First-principles data

Formula & Space group & Method & Result & observed \\
\hline
Na$_{2}$LaBiS$_{4}$ & C2 & HSE06+D3 & cell volume per atom 23.3 A^3/atom & - \\
CaOs4B4 & P42/n & PBE & magnetization M 0.00 μ_B/atom & - \\
CoAuO$_{2}$ & P6$_{3}$/mmc & r²SCAN+U & K$_{0}$ 212 GPa & - \\
L12 Mn$_{3}$Ir & - & r²SCAN & magnetisation with non-collinear order allowed 0.00 T; energy of the FM state above the lowest magnetic order (collinear or noncollinear) 465 meV per magnetic atom & - \\
CoMn$_{2}$F$_{6}$ & C2/c & r²SCAN+U & density 4.50 g/cm³; E$_{compound}$ − E$_{competing}$ phases 30 meV per atom & - \\
Na2BiSb & P212121 & r²SCAN+rVV10 & density 5.05 g/cm³; E$_{compound}$ − E$_{competing}$ phases 25 meV per atom; crystal binding energy relative to isolated atoms 2.29 eV/atom & - \\
La$_{2}$ThGeSe$_{3}$ & Cc & r²SCAN+rVV10 & formation energy per atom -1.89 eV/atom & - \\
tungsten(VI) dioxydibromide (WO$_{2}$Br$_{2}$) & Cc & optB86b-vdW & formation energy per atom -1.49 eV/atom & WO2Br2 (phase not stated): formation enthalpy -710.4 kJ/mol (single crystal) \\